## Na2ZnGeO4 (space group Pc, no. 7)
r²SCAN+rVV10 results
shear modulus: 28 GPa
Young's modulus: 76 GPa

## RuBe4 (space group I4/m)
r²SCAN results
net moment: 0.00 μB per atom

## Gd2W3O12 (space group Pbcn, no. 60)
r²SCAN results
lowest optical vibration: 27 cm⁻¹

## LaSbTe (space group Pnma)
HSE06 results
theoretical least direct gap: 0.83 eV

## Ti3IrO (space group Cmcm)
r²SCAN results
density: 8.71 g/cm³
energy above competing phases: 0 meV/atom
cohesive energy: 6.40 eV/atom
states at Fermi level: 0.66 per eV per atom

## BaIn4Te7 (space group Pmn21, no. 31)
r²SCAN+rVV10 results
shear modulus: 5 GPa
Young's modulus: 14 GPa

## Y2AgAl3 (space group Cm)
PBEsol results
density: 4.88 g/cm³
energy above competing phases: 20 meV/atom
states at Fermi level: 0.73 per eV per atom

## ZnSiAsP (space group I212121, no. 24)
HSE06 results
complexity factor of the holes in HSE06: 1.0
hole mass in HSE06, in the lightest direction: 0.43 mₑ
hole mass in HSE06, in the heaviest direction: 0.52 mₑ
least vertical distance from the holes' band to the next, near its edge, in HSE06: 0.02 eV
assured complexity factor of the holes in HSE06: 1.0
assured density-of-states mass of the holes in HSE06: 0.48 mₑ